Calculated properties

When RbLaHg2Br8 (P-1, No. 2) is calculated with r2SCAN+rVV10, the formation enthalpy is -1.3 eV/atom. When Au8Ge (I4/mmm, No. 139) is calculated with r²SCAN, the formation enthalpy is 0.1 eV/atom. We ran r2SCAN+U+rVV10 on KSrTiBr6 (Cc, No. 9) and found that its formation enthalpy is -1.9 eV/atom. We ran r²SCAN on SmPS (Pnma, No. 62) and found that its formation enthalpy is -1.8 eV/atom.